Simulation summary

Calculations on the trigonal PdInSn<sub>2</sub>(11-20) surface (space group P-3m1) (film 6.7 angstroms in thickness) with PBEsol yield a vacuum work function of 4.37 eV.
Calculations on AlCu (space group P-6m2) with PBE yield an a-axis lattice constant of 2.786 Å and a lattice constant c of 4.089 Å.
Calculations on monoclinic InGa<sub>3</sub>N<sub>4</sub> (space group Cm) with PBEsol yield a V/N of 12.3 Å³/atom.
Calculations on the rhombohedral Nb<sub>4</sub>C<sub>3</sub>(11-20) surface (space group R3m) (film 6.2 angstroms in thickness) with PBEsol yield an average nearest-neighbor distance of 2.071 Å, an extent of the slab's atomic coordinates along the surface normal of 4.596 Å and a shortest interatomic distance d<sub>min</sub> of 1.996 Å.
Calculations on rhombohedral KRbSn<sub>2</sub>O<sub>3</sub> (space group R-3m) with LDA yield a c<sub>33</sub> of 57.31 GPa, a c<sub>44</sub> of 17.47 GPa, an ω<sub>max</sub>(Γ) of the simulation cell of 719.2 cm^-1, a Hill-averaged Poisson ratio of 0.205, a polycrystalline longitudinal elastic wave velocity v<sub>l</sub> of 3.787 km s⁻¹ and a speed of sound (shear waves, polycrystal) of 2.307 km s⁻¹.
With PBE, we obtain for the monoclinic Cu<sub>2</sub>Ni<sub>3</sub>Sn<sub>2</sub>(001) surface (space group C2/m) (film 9.7 angstroms in thickness) a vacuum work function of 4.24 eV.
With RPBE, we obtain for monoclinic WMoSi<sub>4</sub> (space group C2/m) an electronic density of states near the Fermi level (within about 0.2 eV) of 0.082 states/eV per atom.
Calculations on Cr-site W (W<sub>Cr</sub>) in rhombohedral TiCrC<sub>2</sub> (space group R-3m) (1 of 7 replaced) with PBE yield an electronic density of states near the Fermi level (within about 0.4 eV) of 0.510 states/eV per atom.
With r2SCAN+D3(BJ), we obtain for Ga-site Si (Si<sub>Ga</sub>) (site 3 of 8) in trigonal Ga<sub>4</sub>Te<sub>2</sub>SeS (space group P3m1) (12.5% Si doping) a calculated largest E<sub>g</sub> near the Fermi energy of 0.264 eV and a calculated ε(lowest unoccupied) − ε(highest occupied) of 0.000 eV.
With PBEsol, we obtain for the cubic gold(111) surface (space group Im-3m) (film 5.6 angstroms in thickness) an average nearest-neighbor distance of 2.645 Å, an extent of the slab's atomic coordinates along the surface normal of 3.072 Å and a shortest interatomic distance d<sub>min</sub> of 2.645 Å.
With PET-OMat-S (machine-learned potential), we obtain for TiIrSi2 (space group Pmn21) a lowest optical phonon frequency at Γ (imaginary shown as negative) of 35.61 cm^-1.
Calculations on monoclinic CoPtNi (space group P2/m) with vdW-DF-cx yield an electronic density of states near the Fermi level (within about 0.2 eV) of 1.192 states/eV per atom, a degree of spin polarisation around E<sub>F</sub> of -61.23 % and a largest atomic spin magnetic moment of 1.823 μ_B.